Computed values

Calculations on the (10-10) surface plane of 2H-SiGe (16.9 Å film with H-terminated surfaces) with DFT (r2SCAN) yield an excess energy per unit surface area vs. the bulk and free H2 molecules of 0.225 J/m^2.
With PET-MAD-S 1.6 (machine-learned potential), we obtain for the (11-20) surface plane of SnGe4Si (No. 156) (4.1 Å film with H-terminated surfaces) an excess energy per unit surface area vs. the bulk and free H2 molecules of 0.361 J/m^2.
With DFT (PBEsol), we obtain for the (110) surface plane of β-SiC (7.7 Å film with H-terminated surfaces) an excess energy per unit surface area vs. the bulk and free H2 molecules of -0.032 J/m^2.
With DFT (PBEsol), we obtain for the (110) surface plane of Ge-I (4.0 Å film with H-terminated surfaces) an excess energy per unit surface area vs. the bulk and free H2 molecules of 0.350 J/m^2.
With DFT (PBE), we obtain for the (101) surface of bct C (I4/mmm) (4.3 Å film, hydrogen-capped) (remark: doubtful: it includes the strain energy of another functional's geometry) an excess energy per unit surface area vs. the bulk and free H2 molecules of -0.658 J/m^2.
Calculations on the (11-20) surface plane of Sn2GeSi (No. 160) (6.5 Å film with H-terminated surfaces) with PET-OMAD-S (machine-learned potential) yield an excess energy per unit surface area vs. the bulk and free H2 molecules of 0.352 J/m^2.
With DFT (PBE), we obtain for the (001) surface plane of c-Si (13.7 Å film with H-terminated surfaces) an excess energy per unit surface area vs. the bulk and free H2 molecules of 0.471 J/m^2.
Calculations on the (010) surface of Si3Ge2Sn (Imm2) (4.0 Å film, hydrogen-capped) with PW91 (remark: doubtful: it includes the strain energy of another functional's geometry) yield an excess energy per unit surface area vs. the bulk and free H2 molecules of 0.217 J/m^2.